First-principles data

Y3BiO4Se2 (space group Amm2) by HSE03+SOC -> hole mass (harmonic mean over directions) 0.640 m_e, energy of mixing from Bi2O2Se and Y2O2Se in the I4/mmm structure 2.887 meV/atom
YSc₃Al₄O₁₂ (space group Pm) by r2SCAN meta-GGA -> hole mass (harmonic mean over directions) 1.117 m_e, shear modulus (Hill average) 127.8 GPa, Young's modulus (Hill average) 322.2 GPa, energy of mixing from ScAlO3 and YAlO3 in the Pnma structure 13.20 meV/atom, Poisson's ratio (Hill average) 0.260, longitudinal speed of sound in a polycrystal 9.297 km/s